Simulation summary

Crystal & Symmetry & Case & Method & Result & experiment \\
\hline
TaIBr3 & C2/m & - & HSE06+D3 & formation energy -0.86 eV/atom & - \\
CaBi2Te4 & R-3m & no spin & r2SCAN+rVV10 & density 6.65 g/cm³; cohesive energy 3.17 eV/atom & - \\
Pd8GeTe & P-4 & - & r2SCAN+rVV10 & formation energy -0.25 eV/atom & - \\
WIr & P2/m & - & DFT (PBEsol) & formation energy -0.18 eV/atom & - \\
NaSi & C2/c & - & DFT (r2SCAN) & formation energy -0.07 eV/atom & - \\
(001) BaZnS2 surface & Pnma & - & DFT (r2SCAN) & surface energy 0.59 J/m2 & - \\
Mg3Cd3Zn2S8 & R3m & - & hybrid DFT (HSE06) & calculated band gap 3.02 eV & - \\
chalcopyrite MgGeP2 & - & - & HSE06 with spin-orbit coupling where it matters, at 300 K & density-of-states mass of the holes in HSE06 0.42 mₑ & - \\
(111) fcc Fe23B6 surface & - & - & DFT (r2SCAN) & adsorption energy of H by r2SCAN -0.65 eV; adsorption energy of S by r2SCAN -2.69 eV; adsorption energy of H less that of S by r2SCAN 2.04 eV & - \\
HfNb2Al2C2 & P-3m1 & - & DFT (r2SCAN) & magnetic moment 0.00 μB/atom & - \\
Nd2CuGa3 & Imm2 & - & DFT (r2SCAN) & shear modulus 40 GPa; Young's modulus 102 GPa & - \\
BeAl2O4 & Fd-3m & - & hybrid DFT (HSE06) & magnetic moment 0.00 μB/atom & - \\
Ba4Ta2S9 & P321 & - & DFT (r2SCAN) & volume 27.8 Å³/atom & - \\
K6Ir2O9 & Pmmn & - & DFT (r2SCAN) & density 4.24 g/cm³; energy above competing phases 11 meV/atom; cohesive energy 3.98 eV/atom & - \\
La2InGe2 & P4/mbm & - & r2SCAN+rVV10 & calculated band gap 0.00 eV & - \\
Ba2HfTiO6 & Fm-3m & - & an optimally tuned hybrid with spin-orbit coupling & calculated band gap 4.38 eV & BaHf0.5Ti0.5O3 (alloy, amorphous): optical gap = 4.6 eV (film, spectroscopic ellipsometry) \\